O interstitial near the amorphous HfO$_2$/amorphous SiO$_2$ interface (2.2 Å into the amorphous SiO2 from interface 2, bonded to 1 O + 1 Si at charge 0, bonded to 1 Hf + 1 Si at charge -2) was studied in TASK (remark: one site in one model; includes a wider rearrangement of the stack; not converged with the cell's size; the same calculation in HSE06 missed its lab check), where its (0/-2) charge transition level above the a-HfO$_2$ VBM equals 0.85 eV.
Within TASK, H interstitial near the amorphous HfO$_2$/amorphous Al$_2$O$_3$ interface (d = 0.8 Å from interface 2 into a-Al$_2$O$_3$, bonding: 1 O (q = +1), 2 Hf (q = -1)) (remark: one site in one model; a metastable level in HSE06; the H stays a proton, with its electrons on the stack's own atoms; a charge may be bound only by the small cell; its depth differs with its charge; the same calculation in HSE06 missed its lab check) is found to have a (+1/0) charge transition level above the a-HfO$_2$ VBM of 4.64 eV.